Simulation summary

a free-standing (110) film of 6 cation layers cut from tetragonal (P42/nmc) HfO2, indexed on a 3.6 × 3.6 × 5.2 Å cell, 1×2 cell, bare, held to its symmetry
functional: r²SCAN on r²SCAN+rVV10 geometries
remark: not checked against measurements
polymorph energy of the bulk from which the slab was cut, measured from the monoclinic (P21/c) bulk: 147.5 meV per cation

substrate-free ZrO₂ film 12 cation layers thick, cut parallel to the (011) plane of the non-polar Pbcn crystal, indexed with a = 5.0 Å, b = 5.6 Å, c = 5.2 Å, no adsorbates
functional: r²SCAN on r²SCAN+rVV10 geometries
remark: not checked against measurements
polymorph energy of the bulk from which the slab was cut, measured from the monoclinic (P21/c) bulk: 125.9 meV per cation

free-standing (111) slab of polar orthorhombic (Pca21) Hf₀.₅Zr₀.₅O₂ with 5 cation layers, c-axis polarization, plane-by-plane Hf/Zr alternation, top and bottom each with 2 NH in place of O per 45 Å² cell
functional: LDA on r²SCAN+rVV10 geometries
remark: not checked against measurements
polymorph energy of the bulk from which the slab was cut, measured from the monoclinic (P21/c) bulk: 43.3 meV per cation